amorphous In-Ga-Zn-O (In:Ga:Zn = 1:3:6), Zn atom (bonded to 4 O; 3.13 Å from the defect) at interstitial H (charge -1; as H on metal; nearest metals Zn at 1.6 Å, Zn at 1.7 Å, Zn at 2.7 Å, Zn at 3.0 Å and Zn at 3.0 Å); DFT (r2SCAN) (remark: not checked against measurements; a learned potential made the glass; usually not the lowest form at this charge; without the cell's charged background, about 0.2 eV higher per unit of positive charge; with the core hole its sign may differ); initial-state Zn 1s core-level binding energy shift relative to the Zn average in the defect-free film: -0.37 eV; defect-induced initial-state shift in the Zn 1s binding energy of the same atom: 0.08 eV